Calculated properties

formula  space group  functional  real relative permittivity (n² − k²) at 633 nm  imaginary part of the dielectric function at 633 nm
Hf₃Zr intermetallic  P6₃/mmc  r²SCAN  3.6  27
Sc₂NiIrIn₄ intermetallic  Amm2  r²SCAN  0.06  19